Computed values

We ran LMBJ on orthorhombic Ag₂SiS₃ (space group Cmc2₁, #36) and found that its CBM effective mass is 0.34 mₑ.

When monoclinic Zn₃Si₂GeP₆ (space group C2, #5) is calculated with LDA, the CBM effective mass is 0.20 mₑ.

We ran r2SCAN on Cs2ThAu2Se4 (space group C2/m) and found that its CBM effective mass is 0.30 mₑ.

When tetragonal GaCo₂LiSe₄ (space group I4̄2m, #121) is calculated with SCAN+rVV10, the CBM effective mass is 1.69 mₑ.

We ran r2SCAN on AgCuHgGeS4 (space group I-4) (remark: doubtful: the gap is so narrow that the bands may be inverted) and found that its CBM effective mass is 0.07 mₑ.

When rhombohedral ZrSiC₂ (space group R3m, #160) is calculated with PBEsol, the CBM effective mass is 0.49 mₑ.

We ran WC on monoclinic HfMgF₆ (space group C2/m, #12) (remark: doubtful) and found that its CBM effective mass is 5.56 mₑ.

When orthorhombic In₃P₂As (space group Imm2, #44) is calculated with r2SCAN, the CBM effective mass is 0.05 mₑ.